Computed values

SrCoNiP2 (space group I-4m2), (100) surface, 3.8 Å film by GGA-PBEsol → N(E) within ~0.2 eV of EF 0.759 states/eV per atom, maximum local spin moment 0.000 μ_B
HfGeO4 (010) (space group Cmmm), 13.3-Å-thick slab by LAK (remark: doubtful: it includes the strain energy of another functional's geometry) → surface energy per unit area 1.3 J/m^2
HfZrGe2O8 (space group Pm), neutral antisite Ge on the Hf sublattice, 48-site supercell by r²SCAN → computed max. energy gap near EF 2.499 eV, computed E_gap (HOMO-LUMO) 2.499 eV
Fe6AlGaB (space group P-6) by r²SCAN → N(E) within ~0.4 eV of EF 0.498 states/eV per atom, DOS spin polarization near EF -56.35 %, maximum local spin moment 2.672 μ_B, mixing energy relative to Fe6Al2B and Fe6Ga2B in the P-62m structure 1.240 meV atom⁻¹
Sc2TeSe (11-20) (space group P-6m2), 3.9-Å-thick slab by HISS → computed VBM–CBM gap 0.0 eV
In4Ga4SeTe7 (space group Pm), neutral vacancy on the Ga sublattice (site 1 of 4), vs. pure elements, 32 atoms/cell by PET-MAD-S 1.6 (machine-learned potential) (remark: doubtful: it includes the strain energy of another functional's geometry) → formation enthalpy 1.8 eV
Al2S2Te (space group I41md) by MS0 → ΔHf -1.0 eV/atom
Ti5Pt5Ge3Si2 (space group Imm2), neutral vacancy on the Pt sublattice (site 2 of 3), vs. pure elements, 30 atoms/cell by rSCAN (remark: doubtful: it includes the strain energy of another functional's geometry) → formation enthalpy 3.5 eV
Sc2S2Te (space group Immm), (010) surface, 7.6 Å film by HSE → mean nearest-neighbour (NN) spacing 2.581 Å, slab thickness between the outermost nuclei 6.396 Å, minimum interatomic distance 2.450 Å
BaAuGe, film with its surfaces parallel to the (11-20) planes, ca. 9 Å thick, in the ordered crystal's own setting by HSE → N(E) within ~0.2 eV of EF 0.784 states/eV per atom
RbKAgP (space group P21/m), neutral antisite Rb on the Ag sublattice, vs. pure elements, 32 atoms/cell by r2SCAN+D4 → formation enthalpy 1.7 eV
SnGe2 (001) (space group I41/amd), 9.0-Å-thick slab passivated with hydrogen by LDA → IP 4.7 eV
TaRh2 (space group P63/mmc), neutral vacancy on the Rh sublattice (14-fold site), 36-site supercell by r2SCAN+SOC → N(E) within ~0.4 eV of EF 0.634 states/eV per atom
SrRuCuO5 (space group C2/c), neutral vacancy on the Sr sublattice, 32-site supercell by optB88-vdW → N(E) within ~0.4 eV of EF 0.606 states/eV per atom
CsRbMgSn (space group Amm2), neutral antisite Mg on the Sn sublattice (site 1 of 2), 32-site supercell by optB86b-vdW (remark: doubtful: the moment doesn't fit the electron count, so bands are partly filled on this k-mesh) → total magnetization of the cell 1.476 μ_B, maximum local spin moment 0.069 μ_B
La4IrPdTe2 (space group P2/m), neutral antisite Pd on the Te sublattice (site 2 of 2), 32-site supercell by HSEsol → N(E) within ~0.4 eV of EF 0.506 states/eV per atom
Ba2SrAu6 (10-10) (space group P6/mmm), 21.4-Å-thick slab by r2SCAN+SOC → N(E) within ~0.2 eV of EF 0.303 states/eV per atom
Mg2Hg2Se3S (space group Pm) by GGA-PBEsol → K0 51 GPa
Nb4N5 (space group I4/m), substitutional P on the N site (4-fold site), x_P = 5% by r²SCAN → a-axis length 6.985 Å, lattice constant c 4.274 Å, mean distance between the dopant and its 4 nearest neighbours 2.320 Å, relative change in mean atomic volume 2.893 %
Co8CN3 (space group C2/m) by r²SCAN → average volume per atom 9 Å3/atom
CaAu2Al (space group Pnma), Zn substituting for Al, 1 in 8 by GGA-PBEsol → N(E) within ~0.4 eV of EF 0.354 states/eV per atom
RaMg2S3 (space group Immm), As substituting for S (6-fold site), 1 in 27 by r²SCAN → total magnetization of the cell 1 μ_B, maximum local spin moment 0.441 μ_B
NbWS3Se (space group Pm) by HISS → N(E) within ~0.2 eV of EF 0.287 states/eV per atom
Ti3Pd3SiGe2 (space group P-62m) by PET-MAD-S 1.6 (machine-learned potential) → ΔHf -0.8 eV/atom